Simulation summary

[r2SCAN+U] Fe2GeO4 (I41/a), at 300 K: phonon frequency below which 50% of the heat is carried for a grain size of 100 nm = 113 cm⁻¹, phonon frequency below which 90% of the heat is carried for a grain size of 100 nm = 238 cm⁻¹
[r2SCAN+rVV10] hexagonal SnSeS (P6₃mc), T = 600 K: phonon frequency below which 50% of the heat is carried for a grain size of 100 nm = 64 cm⁻¹, phonon frequency below which 90% of the heat is carried for a grain size of 100 nm = 118 cm⁻¹
[r2SCAN] La3MgAlS7 (P63), at 600 K: phonon frequency below which 50% of the heat is carried for a grain size of 100 nm = 41 cm⁻¹, phonon frequency below which 90% of the heat is carried for a grain size of 100 nm = 154 cm⁻¹
[r2SCAN] monoclinic Cu₂LuO₄ (C2/c), T = 600 K: phonon frequency below which 50% of the heat is carried for a grain size of 100 nm = 74 cm⁻¹, phonon frequency below which 90% of the heat is carried for a grain size of 100 nm = 263 cm⁻¹
[r2SCAN+rVV10] cubic MnZn₃Te₄ (P-43m), T = 300 K: phonon frequency below which 50% of the heat is carried for a grain size of 100 nm = 47 cm⁻¹, phonon frequency below which 90% of the heat is carried for a grain size of 100 nm = 94 cm⁻¹
[r2SCAN] hexagonal V₂Ca₃O₃S₄ (P6₃), T = 300 K: phonon frequency below which 50% of the heat is carried for a grain size of 100 nm = 53 cm⁻¹, phonon frequency below which 90% of the heat is carried for a grain size of 100 nm = 194 cm⁻¹
[r2SCAN] rhombohedral SrGeF (R-3m), T = 300 K: phonon frequency below which 50% of the heat is carried for a grain size of 100 nm = 81 cm⁻¹, phonon frequency below which 90% of the heat is carried for a grain size of 100 nm = 137 cm⁻¹
[r2SCAN+U] monoclinic Mg₂MnP₂O₈ (P2₁/c), T = 600 K: phonon frequency below which 50% of the heat is carried for a grain size of 100 nm = 76 cm⁻¹, phonon frequency below which 90% of the heat is carried for a grain size of 100 nm = 231 cm⁻¹